Calculated properties

## cubic aluminum antimonide, -3.6% (001) biaxial strain, out-of-plane dimension fixed
DFT-PBEsol results
total energy per atom referenced to zero strain: 31.46 meV atom⁻¹
mean in-plane stress σ$_{∥}$ (positive = tensile): -5.109 GPa

## rocksaline MgMoN$_{2}$, uniaxial strain ε = +2% along [0001]
DFT (r2SCAN) results
total energy per atom referenced to zero strain: 6.277 meV atom⁻¹
σ$_{uniaxial}$ (tensile > 0): 10.33 GPa

## GaAl$_{2}$P$_{2}$As (space group I$\bar{4}$m2), +1.5% (001) biaxial strain
DFT-PBEsol results
total energy per atom referenced to zero strain: 3.550 meV atom⁻¹
mean in-plane stress σ$_{∥}$ (positive = tensile): 1.774 GPa

## ordered BeTe$_{0.75}$Se$_{0.25}$ (space group Amm2), +3% (010) biaxial strain, out-of-plane dimension fixed
GFN1-xTB (tight binding) results
total energy per atom referenced to zero strain: 21.98 meV atom⁻¹
mean in-plane stress σ$_{∥}$ (positive = tensile): 5.138 GPa

## CdIn$_{4}$P$_{4}$Se (space group R3m), strained +2.4% in shear between [1$\bar{1}$00] and [11$\bar{2}$0]
DFT (r2SCAN) results
total energy per atom referenced to zero strain: 1.594 meV atom⁻¹
shear stress component: 0.808 GPa

## AgLi$_{2}$LaP$_{2}$ (space group P$\bar{3}$m1), uniaxial strain ε = +3% along [0001]
DFT (r2SCAN) results
total energy per atom referenced to zero strain: 5.777 meV atom⁻¹
σ$_{uniaxial}$ (tensile > 0): 3.337 GPa

## wurtz-stannite Cu$_{2}$CdSiSe$_{4}$, uniaxial strain ε = +1% along [010]
SevenNet-l3i5 (machine-learned potential) results
total energy per atom referenced to zero strain: 0.369 meV atom⁻¹
σ$_{uniaxial}$ (tensile > 0): 0.514 GPa

## Be$_{3}$HgTe$_{4}$ (space group P$\bar{4}$3m), +3% (110) biaxial strain, out-of-plane dimension fixed
PET-OMAD-S (machine-learned potential) results
total energy per atom referenced to zero strain: 16.85 meV atom⁻¹
mean in-plane stress σ$_{∥}$ (positive = tensile): 3.402 GPa

## Pt$_{5}$Au (space group P4/mmm), -2.4% (001) biaxial strain
hybrid DFT (HSE06) results
remark: doubtful
total energy per atom referenced to zero strain: 8.658 meV atom⁻¹

## tetragonal zirconium dioxide, strained +3% in shear between [100] and [001]
vdW-DF2 results
total energy per atom referenced to zero strain: 0.287 meV atom⁻¹
shear stress component: 0.249 GPa

## Ba3In2O6 (space group I4/mmm), +2% uniaxial strain along [110]
DFT-PBEsol results
total energy per atom referenced to zero strain: 3.257 meV atom⁻¹
σ$_{uniaxial}$ (tensile > 0): 3.047 GPa

## Fr2AgAsCl6 (space group Fm-3m), +1.2% biaxial strain in the (001) plane
r2SCAN+rVV10 results
total energy per atom referenced to zero strain: 1.363 meV atom⁻¹
mean in-plane stress σ$_{∥}$ (positive = tensile): 0.619 GPa

## B20 nickel monosilicide, -2% (001) biaxial strain
MACE-MPA-0 (machine-learned potential) results
total energy per atom referenced to zero strain: 7.441 meV atom⁻¹
mean in-plane stress σ$_{∥}$ (positive = tensile): -5.312 GPa

## SrMgAgSn$_{2}$ (space group I$\bar{4}$m2), uniaxial strain ε = -3% along [001]
AM05 results
remark: doubtful
total energy per atom referenced to zero strain: 5.994 meV atom⁻¹

## ordered CaS$_{0.5}$Se$_{0.5}$ (space group R$\bar{3}$m), -1.5% (0001) biaxial strain
WC results
total energy per atom referenced to zero strain: 3.966 meV atom⁻¹
mean in-plane stress σ$_{∥}$ (positive = tensile): -1.667 GPa

## hexagonal diamond silicon (space group P6$_{3}$/mmc), +3% (10$\bar{1}$0) biaxial strain, out-of-plane dimension fixed
WC results
total energy per atom referenced to zero strain: 24.94 meV atom⁻¹
mean in-plane stress σ$_{∥}$ (positive = tensile): 6.235 GPa